Q: What does r2SCAN molecular dynamics give for one impact of a neutral 15 eV Ar atom on clean W(110) dosed with 14.2 F atoms per nm² (normal incidence, trajectory passing 1.68 Å from a F atom 1.6 Å above the top and 1.37 Å from a F atom 1.3 Å above the top, slab at 0 K, depth measured down from the host's highest atom, negative above it) (remark: one trajectory, not a mean)?
A: The projectile depth d(t = 1.3 fs) is -4.37 angstrom, the projectile depth d(t = 8.9 fs) is -3.72 angstrom, the projectile depth d(t = 16.6 fs) is -3.08 angstrom, the projectile depth d(t = 26.2 fs) is -2.37 angstrom, the projectile depth d(t = 40.2 fs) is -1.68 angstrom and the projectile depth d(t = 57.2 fs) is -1.37 angstrom.

Q: What does r2SCAN molecular dynamics give for one impact of a neutral 50 eV Ar atom on Si(111), with one CH3 on each top Si atom (incident along the normal, on a line that passes 1.03 Å from H 2.3 Å above the top and 1.30 Å from H 2.3 Å above the top, slab at 0 K, depths below the host's highest atom, negative above it) (remark: the slab is thin for this impact; one trajectory, not a mean)?
A: The projectile depth d(t = 327.4 fs) is 3.99 angstrom.

Q: What does r2SCAN molecular dynamics give for one impact of a neutral 25 eV O atom on bare Cu(111) slab (normal impact, aim point at in-plane distances of 0.71 and 1.90 Å from two outermost-layer Cu atoms, sample at 0 K, depths referenced to the topmost host atom, negative outward) (remark: one trajectory, not a mean)?
A: The projectile depth d(t = 20.6 fs) is -0.48 angstrom, the projectile depth d(t = 26 fs) is -0.60 angstrom, the projectile depth d(t = 30.9 fs) is -0.87 angstrom, the projectile depth d(t = 36 fs) is -1.22 angstrom, the projectile depth d(t = 46.4 fs) is -2.11 angstrom and the projectile depth d(t = 51.9 fs) is -2.52 angstrom.

Task: estimate the r2SCAN molecular dynamics result for one impact of a neutral 50 eV Ar atom on pristine TiN(100) (polar angle 0°, impact parameter 1.08 Å relative to the outermost N and 1.12 Å relative to Ti 0.2 Å below the top, 0 K, depth referenced to the highest host atom (negative above)) (remark: one trajectory, not a mean).
Answer: projectile depth d(t = 31.8 fs) -0.09 angstrom, projectile depth d(t = 97.5 fs) -0.21 angstrom, projectile depth d(t = 138 fs) -2.03 angstrom, projectile depth d(t = 160.3 fs) -3.27 angstrom and projectile depth d(t = 194.3 fs) -5.20 angstrom

Task: estimate the r2SCAN molecular dynamics result for one impact of a neutral 25 eV Kr atom on bare Mo(110) slab (incidence: normal, impact parameters: 0.87 Å (first-layer Mo) and 0.84 Å (Mo, 2.1 Å deep), slab temperature: 0 K, depth origin: topmost host atom, positive downward) (remark: one trajectory, not a mean).
Answer: projectile depth d(t = 1.3 fs) -4.25 angstrom, projectile depth d(t = 9.8 fs) -3.60 angstrom, projectile depth d(t = 18.4 fs) -2.95 angstrom, projectile depth d(t = 27 fs) -2.30 angstrom, projectile depth d(t = 36.1 fs) -1.66 angstrom and projectile depth d(t = 43 fs) -1.30 angstrom

Q: What does r2SCAN molecular dynamics give for one impact of a neutral 25 eV Cl atom on β-Si3N4(0001), bare and reconstructed (target at 0 K, bombarded at normal incidence, line of incidence 1.78 Å from N (0.8 Å below the surface) and 0.46 Å from Si (1.9 Å below), depth zero at the highest host atom, negative on the vacuum side) (remark: one trajectory, not a mean)?
A: The projectile depth d(t = 40.2 fs) is 0.62 angstrom, the projectile depth d(t = 57.7 fs) is 0.15 angstrom, the projectile depth d(t = 140.1 fs) is -1.82 angstrom, the projectile depth d(t = 293.2 fs) is -1.94 angstrom, the projectile depth d(t = 461.6 fs) is -2.05 angstrom and the projectile depth d(t = 632.8 fs) is -1.23 angstrom.